Sc6Sb5Se [C2/m] | DFT-r2SCAN | V/N: 25 Å³ per atom
Cu1 Gd3 O6 [P-1] | DFT-r2SCAN | crystallographic density Dx: 7.85 g/cm3 | energy relative to competing phases: 14 meV per atom | atomization energy per atom: 6.27 eV/atom